{"compound": "Al(CH3)2 adsorbed on Al-terminated RuAl(100) precovered with 22.3 Ru per nm²", "system": "1.07 nm² cell", "method": "optB88-vdW//rev-vdW-DF2", "remark": "the same calculation in rev-vdW-DF2 missed its lab check on clean surfaces; the program warned about an electronic state; an adsorbed state may be short-lived; the layer is metastable", "formation energy (against Al(s), CH4(g) and H2(g)) [eV]": -1.85, "change in adsorption energy from the clean surface (positive if weaker) [eV]": -2.54}
{"compound": "α-Ti", "system": "vacancy-mediated Ge diffusion on the Ti sublattice, path: the lowest for long-range travel within one plane", "method": "DFT (PBEsol)", "migration barrier [eV]": 0.91}
{"compound": "Si₂N₂O/Si(001)", "system": "mean line of the regular O atoms inside the amorphous Si2N2O in a stack", "method": "r²SCAN ΔSCF on HSE06 geometries", "remark": "one small model of the interface", "core-level O 1s binding energy (from the valence band maximum of Si, calibrated to one measured line) [eV]": 531.83}
{"compound": "CuAu-ordered GaAlAs₂", "system": "Na at an interstitial site, ordered alloy, chemical potentials referenced to the elemental phases", "method": "r²SCAN with HSE06 band edges", "remark": "a lower state may be missing; not checked against measurements", "formation energy with Fermi level in mid gap [eV]": 0.73, "most stable charge with Fermi level in mid gap [e]": 1}
{"compound": "wurtzite Al₀.₆₇Sc₀.₃₃N with 16.7% B on the cation sublattice", "system": "no applied stress, one quasirandom Al₂₄Sc₁₆B₈N₄₈ supercell, lowest-energy route found for polarity inversion of 48 f.u., path unconstrained", "method": "HSE06 on r²SCAN+rVV10 geometries", "theoretical band gap (at the transition state) [eV]": 3.3}
{"compound": "GaAs (F-43m) with Si on 3.12% of the Ga sites (6.9×10²⁰ cm⁻³)", "system": "periodic array of neutral dopants, at the undoped r2SCAN lattice, no spin-orbit coupling", "method": "TASK on r²SCAN geometries", "remark": "the same calculation in HSE06 missed its lab check; the sampled k-points may miss some valleys", "Fermi level above the valence band edge [eV]": 2.114, "rise of the absorption edge [eV]": 0.636, "optical effective mass of the electrons [m_e]": 0.211, "unscreened plasma energy [eV]": 2.12}
{"compound": "CH₃CNCH₂* → CH₃CNCH* + H* on Al/Ir-terminated IrAl(110)", "method": "harmonic transition-state theory on r²SCAN+rVV10//rev-vdW-DF2", "remark": "the same calculation in rev-vdW-DF2 missed its lab check on barriers", "log10 of the forward rate constant in s⁻¹ (200 °C)": 11.1, "log10 of the forward rate constant in s⁻¹ (300 °C)": 11.6, "log10 of the forward rate constant in s⁻¹ (400 °C)": 11.9, "log10 of the backward rate constant in s⁻¹ (300 °C, per site at unit coverages)": 4.5}
{"compound": "single Sr atom inserted into an amorphous SiN:H network with 20 at.% H", "system": "midgap Fermi level", "method": "HSE06 on r²SCAN geometries", "remark": "not checked against measurements; the glass is a bond-switching model; no lower charge was tried; the guest binds to a flaw of the glass in some cells", "most stable charge state [e]": 0.00}
{"compound": "pristine iridium (111) substrate", "system": "N atom (in H3NSi3; bonded to 3 Si, and to Ir of the surface) of reacted trisilylamine (split into H3NSi3 (on Ir) and 6 × H (on Ir)), surface concentration Γ = 0.98 nm⁻²", "method": "r²SCAN+rVV10", "remark": "other products may be lower", "shortest bond length N-Si [Å]": 1.81, "longest bond length N-Si [Å]": 1.82, "bond length N-Ir (to the surface) [Å]": 2.20, "height above the adsorbate-free surface's top heavy atom [Å]": 2.2}
{"compound": "Si-terminated C54-TiSi₂(111) with an adlayer of O atoms", "system": "surface cell area 1.36 nm²", "method": "rev-vdW-DF2", "work function (0.7 per nm²) [eV]": 4.75, "mean Bader charge per adsorbate (0.7 per nm²) [e]": -1.41}
{"compound": "SiH₄ on non-hydrogen-terminated diamond(100)(2×1) with symmetric dimer rows", "system": "coverage 0.99 per nm², reacted: split into SiH3 (on C) and H (on C), 1 Si-H bond opened", "method": "r²SCAN+rVV10", "remark": "this method missed its lab check; other products may be lower", "reactive adsorption energy from the gas (negative if exothermic) [eV]": -3.98}
{"compound": "substitutional Cu on an Ga site near the amorphous Al₂O₃/amorphous InGaZnO₄ interface", "system": "1.9 Å into the a-InGaZnO₄ from interface 1", "method": "hybrid DFT (HSE06)", "remark": "one site in one model; a metastable level; includes a wider rearrangement of the stack; its depth differs with its charge; this method missed its lab check", "transition level above valence band of amorphous InGaZnO4 (+2/+1) [eV]": 1.35, "transition level above valence band of amorphous InGaZnO4 (+1/0) [eV]": 1.21}